[r²SCAN+rVV10] pyridine adsorbed on Si(111), with one F on each top Si atom, molecularly adsorbed at 0.87 per nm² (remark: an idealized termination): deformation energy of the surface = 1.76 eV, deformation energy of the adsorbate = 0.04 eV, interaction energy of the deformed adsorbate and surface = -2.23 eV, nonlocal dispersion term of the adsorption energy = -0.36 eV
[r²SCAN+rVV10] atomic N adsorbed on GaN(0001), with three F for every four top Ga atoms, coverage of 0.95 nm⁻² (remark: the slab has an unscreened polarization field; a bond of the surface opens): deformation energy of the surface = 2.96 eV, interaction energy of the deformed adsorbate and surface = -5.03 eV, nonlocal dispersion term of the adsorption energy = -0.11 eV, zero-point energy change on adsorption = 0.12 eV, highest harmonic wavenumber of the adsorbate = 1168 cm-1
[r²SCAN+rVV10] iPrOH adsorbed on bare rutile TiO2(110), coverage 0.87 per nm², intact: deformation energy of the surface = 0.33 eV, deformation energy of the adsorbate = 0.11 eV, interaction energy of the deformed adsorbate and surface = -1.95 eV, nonlocal dispersion term of the adsorption energy = -0.36 eV
[r²SCAN+rVV10] BCl₃ on a-Si₃N₄ with 4.3 F and 4.3 NH per nm², molecularly adsorbed at 0.86 per nm² (remark: one small patch, and a learned potential made the glass; the surface is metastable, as it has a lower form): deformation energy of the surface = 0.60 eV, deformation energy of the adsorbate = 1.30 eV, interaction energy of the deformed adsorbate and surface = -2.93 eV, nonlocal dispersion term of the adsorption energy = -0.35 eV, zero-point energy change on adsorption = 0.03 eV, highest harmonic wavenumber of the adsorbate = 894 cm-1